| Crystal | Space group | Method | Number of electrons in occupied 3p states per Al atom | Barycentre of the filled part of the Al 3p band referenced to the Fermi energy [eV] |
|---|---|---|---|---|
| Al₅Ag₅La₂ | Pmmm, orthorhombic | r2SCAN | 2.4 | -3.06 |